{"formula": "low-density a-InGaZnO₄ model with ρ = 5.53 g·cm⁻³", "case": "In atom (neighbours O at 2.07, 2.08, 2.09, 2.23, 2.27 and 2.49 Å; nearest metal Zn at 3.05 Å; 4.7 Å from the defect) at an O vacancy (charge +1; the missing O was bonded to 1 In, 1 Ga and 2 Zn; nearest metals Ga at 1.8 Å, Zn at 2.0 Å, In at 2.3 Å, Zn at 2.6 Å and Ga at 3.5 Å)", "xc": "r2SCAN", "remark": "a learned potential made the glass; this form is never the stable one in HSE06", "net s spin on the atom (in its PAW sphere) [electrons]": 0.003, "net p spin on the atom (in its PAW sphere) [electrons]": 0.002, "net d spin on the atom (in its PAW sphere) [electrons]": 0.001}
{"formula": "amorphous Ga-Zn mixed oxide with a molar Ga-to-Zn ratio of 5:1", "case": "O atom (neighbours Ga at 1.87 Å (which has 3 O), Ga at 2.05 Å (5 O), Zn at 2.11 Å (4 O), Ga at 2.16 Å (5 O); 2.61 Å from the defect) at an O vacancy (charge +1; the missing O was bonded to 2 Ga and 1 Zn; nearest metals Ga at 1.5 Å, Zn at 2.3 Å, Ga at 2.4 Å, Ga at 3.0 Å and Zn at 3.5 Å)", "xc": "LAK on r2SCAN geometries", "remark": "a learned potential made the glass; this form is never the stable one in HSE06", "net s spin on the atom (in its PAW sphere) [electrons]": 0.005, "net p spin on the atom (in its PAW sphere) [electrons]": 0.062}
{"formula": "amorphous Ga-Zn oxide (Ga:Zn = 1:5)", "case": "H atom (neighbours Zn at 1.77 Å (which has 4 O), Zn at 1.83 Å (3 O); nearest O at 2.49 and 2.50 Å) with the most spin in its sphere at interstitial H (charge 0; as H on metal; nearest metals Zn at 1.8 Å, Zn at 1.8 Å, Zn at 2.6 Å, Zn at 2.7 Å and Zn at 3.1 Å)", "xc": "HSE06 on r2SCAN geometries", "remark": "a learned potential made the glass; the structure isn't a minimum in HSE06; this form is never the stable one in HSE06", "net s spin on the atom (in its PAW sphere) [electrons]": 0.209}
{"formula": "amorphous Ga-Zn mixed oxide with a molar Ga-to-Zn ratio of 1:2", "case": "Zn atom (neighbours O at 1.93, 1.97, 2.07 and 2.07 Å; nearest metal Ga at 2.87 Å; 1.84 Å from the defect) at an O vacancy (charge +1; the missing O was bonded to 2 Ga and 1 Zn; nearest metals Zn at 1.8 Å, Ga at 1.9 Å, Ga at 2.3 Å, Zn at 2.8 Å and Ga at 3.4 Å)", "xc": "HSE06 on r2SCAN geometries", "remark": "a learned potential made the glass; it may ionize in a larger cell; this form is never the stable one in HSE06", "net s spin on the atom (in its PAW sphere) [electrons]": 0.009, "net p spin on the atom (in its PAW sphere) [electrons]": 0.007, "net d spin on the atom (in its PAW sphere) [electrons]": 0.007}
{"formula": "amorphous In-Ga mixed oxide with a molar In-to-Ga ratio of 1:2", "case": "O atom (neighbours Ga at 1.82 Å (which has 3 O), In at 2.13 Å (6 O), In at 2.13 Å (5 O); 2.86 Å from the defect) at an O vacancy (charge +1; the missing O was bonded to 2 In and 1 Ga; nearest metals Ga at 1.7 Å, In at 2.0 Å, In at 2.3 Å, Ga at 3.4 Å and Ga at 3.4 Å)", "xc": "r2SCAN", "remark": "a learned potential made the glass; this form is never the stable one in HSE06", "net s spin on the atom (in its PAW sphere) [electrons]": 0.006, "net p spin on the atom (in its PAW sphere) [electrons]": 0.057}
{"formula": "amorphous In-Ga-Zn oxide (In:Ga:Zn = 1:2:1)", "case": "O atom (neighbours Ga at 1.84 Å (which has 4 O), Ga at 1.96 Å (3 O), Zn at 2.10 Å (4 O), Ga at 2.33 Å (5 O); 2.71 Å from the defect) at an O vacancy (charge +1; the missing O was bonded to 1 In and 2 Ga; nearest metals Ga at 1.7 Å, In at 2.7 Å, Ga at 2.9 Å, Ga at 3.0 Å and Zn at 3.1 Å)", "xc": "r2SCAN", "remark": "a learned potential made the glass; this form is never the stable one in HSE06", "net s spin on the atom (in its PAW sphere) [electrons]": 0.007, "net p spin on the atom (in its PAW sphere) [electrons]": 0.047}
{"formula": "amorphous Ga-Zn mixed oxide with a molar Ga-to-Zn ratio of 2:1", "case": "Ga atom (neighbours O at 1.84, 1.87 and 1.88 Å; nearest metal Zn at 2.80 Å; 2.07 Å from the defect) with the most spin in its sphere at an O vacancy (charge +1; the missing O was bonded to 2 Ga and 1 Zn; nearest metals Zn at 1.9 Å, Ga at 2.1 Å, Ga at 2.3 Å, Ga at 3.5 Å and Zn at 3.8 Å)", "xc": "LAK on r2SCAN geometries", "remark": "a learned potential made the glass; this form is never the stable one in HSE06", "net s spin on the atom (in its PAW sphere) [electrons]": 0.080, "net p spin on the atom (in its PAW sphere) [electrons]": 0.099, "net d spin on the atom (in its PAW sphere) [electrons]": 0.008}
{"formula": "amorphous oxide with a metal composition of In:Ga:Zn = 1:3:6", "case": "Zn atom (neighbours O at 1.89, 1.93, 2.01 and 2.01 Å; nearest metal Ga at 2.81 Å; 4.57 Å from the defect) at an O vacancy (charge +1; the missing O was bonded to 2 Ga and 1 Zn; nearest metals Ga at 1.7 Å, Ga at 1.8 Å, Zn at 2.6 Å, Zn at 3.2 Å and Ga at 3.3 Å)", "xc": "HSE06 on r2SCAN geometries", "remark": "a learned potential made the glass; this form is never the stable one in HSE06", "net s spin on the atom (in its PAW sphere) [electrons]": 0.001, "net p spin on the atom (in its PAW sphere) [electrons]": 0.002, "net d spin on the atom (in its PAW sphere) [electrons]": 0.001}